Computed values

1. LaNiB3O7 (Cmme): r2SCAN+U square root of the per-axis mean-square displacement (MSD) of La at 298 K 0.065 angstrom, square root of the per-axis mean-square displacement (MSD) of Ni at 298 K 0.058 angstrom, square root of the per-axis mean-square displacement (MSD) of B at 298 K 0.059 angstrom, square root of the per-axis mean-square displacement (MSD) of O at 298 K 0.063 angstrom
2. Rb2NaCrF6 (Fm-3m): r2SCAN+U square root of the per-axis mean-square displacement (MSD) of Rb at 298 K 0.115 angstrom, square root of the per-axis mean-square displacement (MSD) of Na at 298 K 0.102 angstrom, square root of the per-axis mean-square displacement (MSD) of Cr at 298 K 0.081 angstrom, square root of the per-axis mean-square displacement (MSD) of F at 298 K 0.119 angstrom
3. Sm3Si6N11 (P4bm): r2SCAN meta-GGA square root of the per-axis mean-square displacement (MSD) of Sm at 298 K 0.065 angstrom, square root of the per-axis mean-square displacement (MSD) of Si at 298 K 0.053 angstrom, square root of the per-axis mean-square displacement (MSD) of N at 298 K 0.069 angstrom
4. CuSeO3·2H2O (P212121): r2SCAN meta-GGA square root of the per-axis mean-square displacement (MSD) of Cu at 298 K 0.103 angstrom, square root of the per-axis mean-square displacement (MSD) of H at 298 K 0.173 angstrom, square root of the per-axis mean-square displacement (MSD) of Se at 298 K 0.097 angstrom, square root of the per-axis mean-square displacement (MSD) of O at 298 K 0.127 angstrom
5. VScSbO6 (No. 15): r2SCAN+U square root of the per-axis mean-square displacement (MSD) of Sc at 298 K 0.070 angstrom, square root of the per-axis mean-square displacement (MSD) of V at 298 K 0.064 angstrom, square root of the per-axis mean-square displacement (MSD) of Sb at 298 K 0.058 angstrom, square root of the per-axis mean-square displacement (MSD) of O at 298 K 0.072 angstrom
6. NaCd2Zn2P3 (R-3m): r2SCAN meta-GGA square root of the per-axis mean-square displacement (MSD) of Na at 298 K 0.141 angstrom, square root of the per-axis mean-square displacement (MSD) of Cd at 298 K 0.127 angstrom, square root of the per-axis mean-square displacement (MSD) of Zn at 298 K 0.114 angstrom, square root of the per-axis mean-square displacement (MSD) of P at 298 K 0.109 angstrom
7. IrMnTiGe (No. 216): r2SCAN meta-GGA square root of the per-axis mean-square displacement (MSD) of Ti at 298 K 0.058 angstrom, square root of the per-axis mean-square displacement (MSD) of Mn at 298 K 0.059 angstrom, square root of the per-axis mean-square displacement (MSD) of Ir at 298 K 0.054 angstrom, square root of the per-axis mean-square displacement (MSD) of Ge at 298 K 0.062 angstrom
8. SrGa2P4O14 (No. 2): r2SCAN meta-GGA square root of the per-axis mean-square displacement (MSD) of Sr at 298 K 0.113 angstrom, square root of the per-axis mean-square displacement (MSD) of Ga at 298 K 0.068 angstrom, square root of the per-axis mean-square displacement (MSD) of P at 298 K 0.065 angstrom, square root of the per-axis mean-square displacement (MSD) of O at 298 K 0.089 angstrom
9. SrHfWO6 (P-31c): r2SCAN meta-GGA square root of the per-axis mean-square displacement (MSD) of Sr at 298 K 0.097 angstrom, square root of the per-axis mean-square displacement (MSD) of Hf at 298 K 0.086 angstrom, square root of the per-axis mean-square displacement (MSD) of W at 298 K 0.078 angstrom, square root of the per-axis mean-square displacement (MSD) of O at 298 K 0.097 angstrom
10. Pr4K5Si4O16F (No. 82): r2SCAN meta-GGA square root of the per-axis mean-square displacement (MSD) of K at 298 K 0.099 angstrom, square root of the per-axis mean-square displacement (MSD) of Pr at 298 K 0.071 angstrom, square root of the per-axis mean-square displacement (MSD) of Si at 298 K 0.068 angstrom, square root of the per-axis mean-square displacement (MSD) of O at 298 K 0.091 angstrom, square root of the per-axis mean-square displacement (MSD) of F at 298 K 0.112 angstrom
11. monoclinic calcium pyroniobate: r2SCAN meta-GGA square root of the per-axis mean-square displacement (MSD) of Ca at 298 K 0.089 angstrom, square root of the per-axis mean-square displacement (MSD) of Nb at 298 K 0.062 angstrom, square root of the per-axis mean-square displacement (MSD) of O at 298 K 0.085 angstrom
12. CrSeO3F (No. 2): r2SCAN+U square root of the per-axis mean-square displacement (MSD) of Cr at 298 K 0.063 angstrom, square root of the per-axis mean-square displacement (MSD) of Se at 298 K 0.072 angstrom, square root of the per-axis mean-square displacement (MSD) of O at 298 K 0.093 angstrom, square root of the per-axis mean-square displacement (MSD) of F at 298 K 0.102 angstrom